DFT results

crystal	symmetry	method	refractive index at long wavelengths	electronic permittivity	birefringence at long wavelengths	birefringence at 589 nm	onset of direct absorption at 1 per μm [eV]	calculated onset above band gap [eV]
monoclinic NaSbS<sub>2</sub>	C2/m	r2SCAN shifted to the HSE06 gap	3.76	14.1	2.554	1.305	0.87	0.00